Calculated properties

Crystal & Space group & Case & Theory & Remark & Result & observed \\
\hline
YScHf$_2$O$_7$ & C2, monoclinic & - & DFT (PBEsol) & - & lattice parameter a 6.733 Å; unit cell dimension b 9.107 Å; unit-cell edge length c 5.461 Å; calculated density 6.053 g/cm3; mean NN distance 1.995 Å; β (conventional cell) 98.97 degrees & - \\
Sc$_2$YAlN$_4$ & Cm, monoclinic & in the unit cell of Sc$_2$AlInN$_4$ & DFT (PBEsol) & - & mean NN distance 2.136 Å; avg. NN distance at the Y site (6 neighbors) 2.299 Å & - \\
SrTiO$_3$ & P4mm, tetragonal & 3 GPa & HSEsol & - & calculated E$_g$^dir 3.606 eV & SrTiO3 (cubic perovskite, Pm-3m) at ambient pressure: smallest direct gap = 3.75 eV (Γ-Γ) \\
Li$_2$CuTeS$_3$I & Cm, monoclinic & (010) plane strained biaxially by +2% & DFT (PBE) & - & cell volume per atom 25.0 Å³ per atom & - \\
Zn$_2$In$_2$S$_5$ & - & sheet, biaxial strain ε$_∥$ = +3% & SCAN & doubtful & work function 4.06 eV & - \\
Ag$_3$Cu$_2$NiSn$_2$ & Pm, monoclinic & (001) plane strained biaxially by -2.25% & DFT (PBE) & - & density of states N(E) averaged over approximately E$_F$ ± 0.2 eV 0.382 states/eV per atom; energy relative to the unstrained structure 5.646 meV atom⁻¹; avg. in-plane stress (+ = tension) -2.218 GPa & - \\
Ta$_4$Nb$_2$N$_3$ & Cm, monoclinic & (001) in-plane biaxial strain of +2%, no out-of-plane cell relaxation & DFT (PBEsol) & - & density of states N(E) averaged over approximately E$_F$ ± 0.2 eV 0.385 states/eV per atom; energy relative to the unstrained structure 19.93 meV atom⁻¹; avg. in-plane stress (+ = tension) 11.98 GPa & - \\
RuCo2NiSi8 & C2/m & +2% biaxial strain in the (100) plane, other dimensions held & r2SCAN meta-GGA & - & mean NN distance 2.335 Å; minimum distance from Co to its nearest neighbors 2.300 Å; largest Co–ligand distance in the first coordination shell 2.375 Å & - \\
AuHO & Aem2 & -2.4% biaxial strain in the (100) plane, other dimensions held & r2SCAN+D3(BJ) & - & reciprocal of the direction-averaged inverse hole effective mass 0.417 m_0; energy relative to the unstrained structure 5.231 meV atom⁻¹; avg. in-plane stress (+ = tension) -2.512 GPa & - \\
Au3Fe & C2/m & - & EAM (force field) & - & incompressibility 176 GPa & - \\
CdZn$_2$Te$_3$ & C222$_1$, orthorhombic & (100) plane strained biaxially by +0.75% & r2SCAN meta-GGA & - & largest Zn–ligand distance in the first coordination shell 2.674 Å; strain perpendicular to the (100) plane -0.885 % & - \\
La$_2$GaScO$_6$ & R$\bar{3}$, rhombohedral & - & MACE-MPA-0 (machine-learned potential) & - & cell volume per atom 12.8 Å³ per atom & - \\
InGa2N3 & Cm & -3% uniaxial strain along [010] & PBE+D3 & - & average electron effective mass 0.10 m_0 & - \\
LiCSe$_2$ & P2$_1$/c, monoclinic & - & DFT (PBEsol) & - & reciprocal of the direction-averaged inverse hole effective mass 0.823 m_0 & - \\
Zr$_2$Cr$_2$WRe & C2/m, monoclinic & - & DFT (PBEsol) & - & calculated density 11.26 g/cm3; mean NN distance 2.710 Å; lattice parameter a 8.926 Å; unit cell dimension b 5.114 Å; unit-cell edge length c 5.215 Å; β (conventional cell) 125.6 degrees & - \\
Ge$_2$CO$_6$ & C2, monoclinic & - & PBE0@PBE & - & calculated E$_g$^dir 6.614 eV & - \\
TaNbAsP & Imm2, orthorhombic & - & LDA (VWN) & - & density of states N(E) averaged over approximately E$_F$ ± 0.2 eV 0.172 states/eV per atom; average Fermi velocity 3.214 10⁵ m/s & - \\
InGaSe2 & P3m1 & -1.5% uniaxial strain along [11-20] & r2SCAN+rVV10 & - & average electron effective mass 0.12 m_0 & - \\
HgZnSe$_2$ & P3m1, trigonal & - & Stillinger-Weber (force field) & - & stiffness matrix element C44 18.42 GPa; Poisson's ratio (Hill) 0.328; longitudinal acoustic velocity (polycrystalline average) 3.597 km/s; polycrystalline shear wave velocity 1.821 km/s; θ$_D$ from elastic constants 207.0 K & - \\
Ga$_2$AlAs$_3$ & I$\bar{4}$m2, tetragonal & - & MACE-MPA-0 (machine-learned potential) & - & incompressibility 71 GPa & - \\
Na$_5$Ni$_9$As$_7$ & P$\bar{6}$, hexagonal & - & DFT (PBE) & - & lattice parameter a 9.664 Å; unit-cell edge length c 3.971 Å & - \\
Ru$_4$IrCu$_3$Al$_6$ & Amm2, orthorhombic & (001) in-plane biaxial strain of +1.5%, no out-of-plane cell relaxation & PET-MAD-S 1.6 (machine-learned potential) & - & energy relative to the unstrained structure 7.702 meV atom⁻¹; avg. in-plane stress (+ = tension) 6.085 GPa & - \\
TaP & P$\bar{6}$m2, hexagonal & - & PET-OMAD-S (machine-learned potential) & - & cell volume per atom 15.5 Å³ per atom & - \\
Pb2CGe & P-4m2 & - & PBE+D3(BJ) & - & lowest zone-centre optic mode frequency (negative when imaginary) 43.00 cm⁻¹ & - \\
InGaAl₄Sb₆ & P3m1 & (0001) plane strained biaxially by +1.6% & DFT (PBE) & - & cell volume per atom 31.9 Å³ per atom & - \\
Cd$_3$HgS$_4$ & Pm, monoclinic & - & DFT (PBEsol) & - & calculated density 5.561 g/cm3; mean NN distance 2.522 Å; lattice parameter a 6.728 Å; unit cell dimension b 4.134 Å; unit-cell edge length c 7.151 Å; β (conventional cell) 90.00 degrees & - \\
HfPtS$_4$ & C2/m, monoclinic & in the unit cell of HfZrS$_4$ & PBE+D3(BJ) & - & calculated E$_g$^dir 0.918 eV & - \\
YLuAl2O6 & I-42m & - & DFT (PBEsol) & - & lowest zone-centre optic mode frequency (negative when imaginary) -190.3 cm⁻¹ & - \\
MnFeGe$_4$ & I422, tetragonal & (100) in-plane biaxial strain of +2%, no out-of-plane cell relaxation & PW91 & - & density of states N(E) averaged over approximately E$_F$ ± 0.2 eV 0.580 states/eV per atom & - \\
B5AlSb6 & Cm & - & HSE06@PBE & - & calculated E$_g$^dir 1.018 eV & - \\
HfZrNO & R3m & - & MACE-MPA-0 (machine-learned potential) & - & stiffness matrix element C44 66.54 GPa; Poisson's ratio (Hill) 0.355; longitudinal acoustic velocity (polycrystalline average) 5.566 km/s; polycrystalline shear wave velocity 2.639 km/s; θ$_D$ from elastic constants 382.6 K & - \\
Sc$_4$Ga$_3$AlN$_8$ & P3m1, trigonal & - & PET-OMat-S (machine-learned potential) & - & lowest zone-centre optic mode frequency (negative when imaginary) 54.67 cm⁻¹ & - \\